Simulation summary

Compound & Symmetry & Case & Functional & Remark & Result \\
\hline
Ba$_2$ZrTiO$_6$ & #123 & at p = 8 GPa & HSE03 & - & computed minimum direct energy gap 3.759 eV \\
Cu$_2$CdSnO$_4$ & #164 & - & PBE+D3(BJ) & - & volume per atom 13.0 Å³ per atom \\
Hf$_3$Zr$_2$S$_{10}$ & - & two-dimensional crystal, uniaxial ε = +1.5% along the shortest lattice translation & RPBE & doubtful & conduction-band effective mass 0.56 m₀ \\
SiSn & #44 & under biaxial strain of +2.4% in the (001) plane & HSEsol & - & computed energy band gap 0.18 eV \\
RuCo$_2$Si$_6$ & #164 & - & DFT (LDA) & - & density of states within about 0.2 eV of the Fermi energy 0.337 states/eV per atom \\
Zn$_2$SeTe & #156 & - & DFT-PBE & without LO-TO splitting & maximum zone-center phonon frequency (no LO-TO splitting) 197 cm-1 \\
W$_2$S$_3$Se & #156 & +1% [11$\bar{2}$0] uniaxial strain & GFN1-xTB (tight binding) & - & directionally averaged hole effective mass (harmonic mean) 0.695 m₀; strain energy 1.015 meV/atom; σ (uniaxial, tension positive) 1.842 GPa \\
BiRuAl$_2$S$_6$ & #146 & at p = 5 GPa & vdW-DF-cx & - & density of states within about 0.2 eV of the Fermi energy 0.477 states/eV per atom \\